Simulation summary

## tetragonal MoO2F in P4/mmm
HSE06 results
calculated band gap: 0.0 eV